Simulation summary

Cu1 Rh1 Ru1 Ta1 in Pmmm, no. 47
functional: MACE-MPA-0 (machine-learned potential)
bulk modulus K: 266 GPa

V2AlC in R3m
functional: DFT-PBEsol
bulk modulus K: 181 GPa
observed: V2AlC (P63/mmc): bulk modulus = 152 GPa (sound velocities)

Os1 P4 in C2221, no. 20
functional: DFT-PBEsol
bulk modulus K: 175 GPa

Ir2In2B in Immm
functional: MACE-MPA-0 (machine-learned potential)
bulk modulus K: 155 GPa